Q: What does MACE-MPA-0 (machine-learned potential) give for Zn2Au3Ta (P4/mmm)?
A: The shear modulus (Hill average) is 34.68 GPa, the Young's modulus (Hill average) is 95.84 GPa, the elastic constant C11 is 165.5 GPa, the elastic constant C12 is 113.3 GPa, the elastic constant C13 is 125.5 GPa and the elastic constant C33 is 155.3 GPa.

Q: What does SevenNet-l3i5 (machine-learned potential) give for Sn3Al2Sr2 (C2/m)?
A: The shear modulus (Hill average) is 12.90 GPa, the Young's modulus (Hill average) is 34.53 GPa, the highest zone-centre vibration of the computed cell is 233.9 cm⁻¹, the Poisson's ratio (Hill average) is 0.338, the longitudinal speed of sound in a polycrystal is 3.271 km/s and the transverse speed of sound in a polycrystal is 1.616 km/s.

Task: estimate the PBEsol result for Cu3NiPt2Pd2 (P4/mmm) (2 + 2 superlattice).
Answer: shear modulus (Hill average) 69.87 GPa, Young's modulus (Hill average) 188.8 GPa, elastic constant C11 289.2 GPa, elastic constant C12 164.8 GPa, elastic constant C13 190.2 GPa and elastic constant C33 235.0 GPa

Task: estimate the SevenNet-l3i5 (machine-learned potential) result for Co10CuPd (P-6m2) (1 + 1 superlattice).
Answer: shear modulus (Hill average) 70.23 GPa, Young's modulus (Hill average) 186.9 GPa, elastic constant C11 292.8 GPa, elastic constant C12 170.3 GPa, elastic constant C13 99.65 GPa and elastic constant C33 328.3 GPa

Task: estimate the EAM (force field) result for AuCuTi (P6/mmm) (1 + 1 superlattice).
Answer: shear modulus (Hill average) 23.19 GPa, Young's modulus (Hill average) 65.28 GPa, elastic constant C11 169.3 GPa, elastic constant C12 106.5 GPa, elastic constant C13 70.92 GPa and elastic constant C33 221.1 GPa

Task: estimate the HSE06+D3(BJ) result for NbSe2H (R3m).
Answer: shear modulus (Hill average) 49.68 GPa, Young's modulus (Hill average) 120.5 GPa, elastic constant C11 236.3 GPa, elastic constant C12 62.94 GPa, elastic constant C13 15.78 GPa and elastic constant C33 76.65 GPa

Q: What does MACE-MPA-0 (machine-learned potential) give for AgTi2Zr2 (Cmme) (2 + 2 superlattice) (remark: doubtful: it relaxed to a cell whose proportions differ from the given one's by over 8%)?
A: The shear modulus (Hill average) is 30.27 GPa, the Young's modulus (Hill average) is 82.50 GPa, the Poisson's ratio (Hill average) is 0.363, the longitudinal speed of sound in a polycrystal is 4.648 km/s, the transverse speed of sound in a polycrystal is 2.157 km/s and the elastic Debye temperature is 267.8 K.

Task: estimate the Stillinger-Weber (force field) result for Zn4S2TeSe (I-4) (1 + 1 superlattice).
Answer: shear modulus (Hill average) 34.96 GPa, Young's modulus (Hill average) 91.80 GPa, highest zone-centre vibration of the computed cell 436.5 cm⁻¹, Poisson's ratio (Hill average) 0.313, longitudinal speed of sound in a polycrystal 5.149 km/s and transverse speed of sound in a polycrystal 2.687 km/s

Measurements on CdTe (F-43m) find a shear modulus of 14 GPa (polycrystal, 298 K) and a Young's modulus of 35.9 GPa (ceramic, 298 K, hot pressed).
Task: estimate the r2SCAN result for hexagonal CdTe.
Answer: shear modulus (Hill average) 13.67 GPa, Young's modulus (Hill average) 36.87 GPa, elastic constant C11 59.76 GPa, elastic constant C12 33.31 GPa, elastic constant C13 27.04 GPa and elastic constant C33 70.00 GPa

Task: estimate the PET-OMat-S (machine-learned potential) result for marcasite-type RuN2.
Answer: shear modulus (Hill average) 155.3 GPa, Young's modulus (Hill average) 391.5 GPa, Poisson's ratio (Hill average) 0.261, longitudinal speed of sound in a polycrystal 7.823 km/s, transverse speed of sound in a polycrystal 4.452 km/s and elastic Debye temperature 705.2 K

Task: estimate the PET-MAD-S 1.6 (machine-learned potential) result for ordered AlAs0.5P0.5 (P-6m2) (1 + 1 superlattice).
Answer: shear modulus (Hill average) 34.95 GPa, Young's modulus (Hill average) 93.52 GPa, highest zone-centre vibration of the computed cell 402.1 cm⁻¹, Poisson's ratio (Hill average) 0.338, longitudinal speed of sound in a polycrystal 6.062 km/s and transverse speed of sound in a polycrystal 3.001 km/s

Task: estimate the MACE-MPA-0 (machine-learned potential) result for FeRu2Sc3 (P4/mmm).
Answer: shear modulus (Hill average) 51.38 GPa, Young's modulus (Hill average) 134.4 GPa, elastic constant C11 221.8 GPa, elastic constant C12 65.82 GPa, elastic constant C13 68.64 GPa and elastic constant C33 200.8 GPa

Q: What does PET-MAD-S 1.6 (machine-learned potential) give for ordered In2Se0.5S0.5 (R3m) (1 + 1 superlattice)?
A: The shear modulus (Hill average) is 16.05 GPa, the Young's modulus (Hill average) is 39.71 GPa, the highest zone-centre vibration of the computed cell is 170.6 cm⁻¹, the Poisson's ratio (Hill average) is 0.237, the longitudinal speed of sound in a polycrystal is 2.818 km/s and the transverse speed of sound in a polycrystal is 1.654 km/s.

Q: What does PET-OMat-S (machine-learned potential) give for WRh (Pmma)?
A: The shear modulus (Hill average) is 133.7 GPa, the Young's modulus (Hill average) is 345.0 GPa, the highest zone-centre vibration of the computed cell is 209.0 cm⁻¹, the Poisson's ratio (Hill average) is 0.290, the longitudinal speed of sound in a polycrystal is 5.325 km/s and the transverse speed of sound in a polycrystal is 2.896 km/s.

Q: What does PET-OMat-S (machine-learned potential) give for NiPtCoSi3 (R3m)?
A: The shear modulus (Hill average) is 17.36 GPa, the Young's modulus (Hill average) is 50.12 GPa, the elastic constant C11 is 185.3 GPa, the elastic constant C12 is 153.4 GPa, the elastic constant C13 is 136.8 GPa and the elastic constant C33 is 145.0 GPa.

Q: What does SevenNet-0 (machine-learned potential) give for SnAlTi6 (P-3m1) (2 + 2 superlattice)?
A: The shear modulus (Hill average) is 17.37 GPa, the Young's modulus (Hill average) is 49.49 GPa, the Poisson's ratio (Hill average) is 0.425, the longitudinal speed of sound in a polycrystal is 5.068 km/s, the transverse speed of sound in a polycrystal is 1.833 km/s and the elastic Debye temperature is 239.3 K.